Na3VO4 (space group Pnma) by DFT-r2SCAN -> enthalpy of formation -2.3 eV atom⁻¹ [experiment: Na3VO4 (phase not stated): formation enthalpy -420 kcal/mol, or -2.28 eV/atom (298 K)]
VCoNi2 (space group Ama2, No. 40) by DFT-r2SCAN -> enthalpy of formation -0.2 eV atom⁻¹
NdNiIn (space group P-62m) by DFT-r2SCAN -> enthalpy of formation -0.5 eV atom⁻¹
KYS2 (space group R-3m, No. 166) by DFT-r2SCAN -> enthalpy of formation -2.2 eV atom⁻¹
TaRhTe2 (space group P3m1, No. 156) by DFT-r2SCAN -> enthalpy of formation -0.5 eV atom⁻¹
KAgBr3 (space group R-3c) by r2SCAN+rVV10 -> enthalpy of formation -1.0 eV atom⁻¹
NaGaO2 (space group R-3m, No. 166) by DFT-r2SCAN -> enthalpy of formation -2.0 eV atom⁻¹
Pd3PtSe (space group Cmcm, No. 63) by DFT-r2SCAN -> enthalpy of formation -0.1 eV atom⁻¹
La2CuGaSi (space group C2/m, No. 12) by DFT-r2SCAN -> enthalpy of formation -0.6 eV atom⁻¹
Rb2ThF6 (space group P-62m, No. 189) by DFT-r2SCAN -> enthalpy of formation -3.9 eV atom⁻¹
ThOCl2 (space group R3m, No. 160) by r2SCAN+rVV10 -> enthalpy of formation -3.2 eV atom⁻¹ [experiment: ThOCl2 (Pbam): formation enthalpy -3.1927 eV/atom (298 K)]
Rb2ZrF6 (space group Fm-3m) by DFT-r2SCAN -> enthalpy of formation -3.6 eV atom⁻¹
Na2CdCl4 (space group Pbam) by r2SCAN+rVV10 -> enthalpy of formation -1.8 eV atom⁻¹
YPdAl2 (space group Cmcm, No. 63) by DFT-r2SCAN -> enthalpy of formation -0.8 eV atom⁻¹
Y2ON (space group P4/mmm, No. 123) by DFT-r2SCAN -> enthalpy of formation -2.6 eV atom⁻¹
LaTe3 (space group P21/m, No. 11) by rev-vdW-DF2 -> enthalpy of formation -0.9 eV atom⁻¹
RaSrNi2Si2 (space group Pcca, No. 54) by DFT-r2SCAN -> enthalpy of formation -0.5 eV atom⁻¹
Rh3Sn3Ge4 (space group Im-3m) by DFT-r2SCAN -> enthalpy of formation -0.3 eV atom⁻¹
ThUNi2Sn2 (space group P-4m2) by DFT-r2SCAN -> enthalpy of formation -0.5 eV atom⁻¹
K2ZnS2 (space group Ibam, No. 72) by DFT-r2SCAN -> enthalpy of formation -1.3 eV atom⁻¹
Ba2InN (space group Pm, No. 6), no spin by r2SCAN+rVV10 -> enthalpy of formation -0.6 eV atom⁻¹
Lu3HfCN3 (space group R3m, No. 160) by DFT-r2SCAN -> enthalpy of formation -1.8 eV atom⁻¹
YIr3B2 (space group P6/mmm, No. 191) by DFT-PBEsol -> enthalpy of formation -0.7 eV atom⁻¹
CsTlF2 (space group P4/nmm, No. 129) by r2SCAN+rVV10 -> enthalpy of formation -2.3 eV atom⁻¹
KIO3 (space group P1, No. 1) by DFT-r2SCAN -> enthalpy of formation -1.0 eV atom⁻¹ [experiment: formation enthalpy -501 kJ/mol (298 K)]
Cs2CaF4 (space group I4/mmm) by r2SCAN+rVV10 -> enthalpy of formation -3.5 eV atom⁻¹
Cd3(OH)6·2H2O (space group P2/m, No. 10) by r2SCAN+rVV10 -> enthalpy of formation -1.1 eV atom⁻¹
KSrSb (space group Pnma, No. 62) by r2SCAN+rVV10 -> enthalpy of formation -1.0 eV atom⁻¹
1T-SiTe2 by r2SCAN+rVV10 -> enthalpy of formation 0.0 eV atom⁻¹
PaTc (space group Pm-3m, No. 221) by DFT-PBE -> enthalpy of formation -0.1 eV atom⁻¹
TaReO6 (space group Fm-3m, No. 225) by DFT-r2SCAN -> enthalpy of formation -2.2 eV atom⁻¹
Rb3NaW2O8 (space group P-3m1, No. 164) by DFT-r2SCAN -> enthalpy of formation -2.4 eV atom⁻¹